GaSiSe (space group R-3m, rhombohedral); DD-RSH-CAM with spin-orbit coupling; theoretical bandgap energy 1.86 eV
Ta9VO25 (space group I-4); an optimally tuned hybrid with spin-orbit coupling; theoretical bandgap energy 4.63 eV
BaSr7Mn4Ge8O4S24 (space group Cm, monoclinic); DFT-HSE06; theoretical bandgap energy 3.42 eV
clinobarylite (BaBe2Si2O7); r2SCAN0; theoretical bandgap energy 9.00 eV